First-principles data

PET-OMat-S (machine-learned potential) run on monoclinic Ta2W4C3N3 (#8) finished: average volume per atom = 10.7 Å³/atom
DFT-PBEsol run on orthorhombic Nb3V (#51) finished: N(E) within ~0.2 eV of E_F = 1.427 states/eV per atom, shear modulus (VRH average) = 35.71 GPa, isotropic Young's modulus in the Voigt–Reuss–Hill (VRH) scheme = 100.6 GPa, VRH Poisson's ratio = 0.408, polycrystalline longitudinal sound velocity = 5.263 km/s, S-wave velocity of the polycrystalline material = 2.070 km/s
DFT-PBE run on orthorhombic TaWMo2(010) (#35), 9.1 Å thick finished: N(E) within ~0.2 eV of E_F = 0.805 states/eV per atom
DFT-PBE run on As2Sb2SeTe5 (Cm), neutral As interstitial, 30-atom cell finished: calculated largest spacing between adjacent energy levels near the Fermi level = 0.374 eV, calculated HOMO-LUMO energy gap ΔE_HL = 0.000 eV
optB88-vdW run on monoclinic HfTiS2Se2 (#10), atomically thin sheet, 1-layer-thick film (remark: doubtful) finished: N(E) within ~0.2 eV of E_F = 0.105 states/eV per atom
SevenNet-l3i5 (machine-learned potential) run on orthorhombic HfTiS4 (#18) finished: shear modulus (VRH average) = 35.44 GPa, isotropic Young's modulus in the Voigt–Reuss–Hill (VRH) scheme = 92.21 GPa, highest Gamma-point phonon wavenumber of the calculated cell = 377.7 1/cm
DFT-PBEsol run on monoclinic Tl2PbSnTe4(100) (#12), 14.8 Å thick finished: work function Φ = 4.18 eV
MACE-MPA-0 (machine-learned potential) run on orthorhombic Zr2TiN3 (#71) finished: E_form = -1.70 eV atom⁻¹